Simulation summary

According to rev-vdW-DF2, the reaction Sc(Me-amd)3* → Sc(Me-amd)2* + Me-amd* on Al/Sc-terminated Al3Sc(111) precovered with 10.3 Sc per nm² (2.03 nm² cell, Me-amd: N,N'-dimethylacetamidinate) (remark: the surface itself rearranges; the program warned about an electronic state) has a Sc–N distance in the transition state, breaking bond of 3.20 Å, an imaginary frequency of the transition state (magnitude, rigid slab) of 62 1/cm, a net Bader charge of the adsorbate at the transition state of -5.40 e and a ZPE correction to the forward barrier of -0.02 eV.